Computed values

- (10-10)-oriented hcp yttrium surface (P6_3/mmc, no. 194), film thickness 9.3 Å: DFT-PBEsol mean distance to the nearest neighbour 3.414 Å, distance between the film's outermost nuclei 7.105 Å, shortest distance between two atoms 3.379 Å
- (0 1 0)-oriented monoclinic Ga3AlAs4 surface (Cm, no. 8), film thickness 8.1 Å: DFT-PBE mean distance to the nearest neighbour 2.462 Å, distance between the film's outermost nuclei 6.556 Å, shortest distance between two atoms 2.434 Å